formula; space group; system; functional; surface energy per unit area [J/m2]
Bi4GeSe7; P-3m1; (10-13) slab; r²SCAN+rVV10; 0.5